Calculated properties

| Crystal | Space group | System | measured | Method | Remark | Electron effective mass m* [m_e] |
|---|---|---|---|---|---|---|
| Al2AsSb | R3m | - | - | LAK | - | 0.14 |
| YScAl2N4 | R-3m | - | - | PBE | doubtful: the gap is so narrow that the bands may be inverted | 0.31 |
| delafossite AgTaN2 | - | - | - | r2SCAN | - | 0.37 |
| ZrSi3O8 | Fmm2, No. 42 | - | - | AM05 | - | 1.37 |
| GaAl7P8 | Pm | +2% uniaxial strain along [010] | - | optB88-vdW | - | 0.33 |
| GeSiAs2O | Cc, No. 9 | -1.2% (100) biaxial strain | - | LDA | - | 0.32 |
| Sr4PtO6 | R-3c, No. 167 | uniaxial strain ∥ [1-100]: +1% | - | PBEsol | doubtful | 2.27 |
| GaSc5N6 | P-6m2 | - | - | PBEsol | - | 0.50 |
| Ge2SnTiO6 | P4/mmm, No. 123 | - | - | PBE | - | 0.29 |
| bismuth(III) telluride (Bi2Te3) | R-3m, No. 166 | - | electron mass = 0.58 m_e (tetradymite, density-of-states) | r2SCAN+D4 | - | 0.13 |
| ordered In0.75Sc0.25N | Pc, No. 7 | at the lattice parameters of In3AlN4 | - | PBEsol | - | 0.18 |
| lithium niobite (LiNbO2) | - | -1% (11-20) biaxial strain | - | PBEsol | - | 1.40 |
| InGaO3 | Cm, No. 8 | +3% (100) biaxial strain | - | PBE | - | 0.17 |
| AgYSe2 | P3m1, No. 156 | - | - | PBEsol | - | 0.15 |
| CdInAlS4 | - | ultrathin sheet | - | TPSS | - | 0.23 |
| BaSrZr2O6 | Fm-3m | - | - | PBE | - | 0.49 |
| Cu2AlGaS4 | I-4, No. 82 | - | - | PBEsol | - | 0.18 |
| SnSi5Ge6 | Pm | -0.8% uniaxial strain along [100] | - | LDA | doubtful: the gap is so narrow that the bands may be inverted | 0.26 |
| CuTaS3 | Pnma | +1% biaxial strain in the (001) plane | - | optB88-vdW | - | 0.97 |
| β-YDS | - | +1.5% (001) biaxial strain | - | PBEsol | - | 0.53 |
| YInH6O6 | P-6, No. 174 | - | - | PBE | - | 0.39 |
| Na2AuClBr2 | P3m1, No. 156 | - | - | PBE | - | 0.35 |
| ordered Ge0.5Si0.5O2 | Cmmm, No. 65 | P = 8 GPa | - | PBEsol | - | 0.35 |
| Li4AgCl5 | R-3m, No. 166 | uniaxial strain ∥ [11-20]: +2% | - | r2SCAN+D3(BJ) | - | 0.76 |
| Si6GeC5 | P31m, No. 157 | +1% (0001) biaxial strain | - | PBE | - | 0.32 |
| ordered Sc0.75In0.25N | Cmmm, No. 65 | uniaxial strain ∥ [001]: +2% | - | revPBE | - | 0.33 |
| ordered Sn0.25Si0.75C | Amm2, No. 38 | uniaxial strain ∥ [100]: -0.8% | - | PBE | - | 0.30 |
| alpha-germanium(IV) nitride | - | uniaxial strain ∥ [0001]: +3.6% | - | PBEsol | - | 0.24 |
| zirconium molybdate (ZrMo2O8) | - | ultrathin sheet, biaxially strained in plane by +1% | - | PBE | - | 0.66 |
| ordered In0.5Al1.5O3 | R3, No. 146 | - | - | LDA | - | 0.36 |
| GeSe | - | sheet | - | PBE | doubtful | 0.20 |
| calcite-type cadmium carbonate | - | -1.5% (10-10) biaxial strain | - | PBE | - | 0.57 |